*Mo(CH2CHCHCH2)3 → *Mo(CH2CHCHCH2)2(CH2CHCCH2) + *H on CH2CHCHCH2*-precovered Mo(110), 1.7 CH2CHCHCH2* nm⁻², cell cross-section 1.75 nm^2 by optB88-vdW//rev-vdW-DF2 (remark: the same calculation in rev-vdW-DF2 missed its lab check on clean surfaces' barriers; any barrier to entering the layer is left out) → energy of the transition state relative to the gas-phase reactant -2.84 eV
reaction Ru(CH2CHCHCH2)(PhEt)* → Ru(CH2CHCHCH2)* + PhEt* on Ru(0001) precovered with 5.0 O per nm², 1.59 nm² cell, PhEt: ethylbenzene by rev-vdW-DF2 (remark: this method missed its lab check on clean surfaces' barriers) → energy of the transition state relative to the gas-phase reactant -2.49 eV, energy of the transition state less that on the clean surface, both relative to the gas 0.78 eV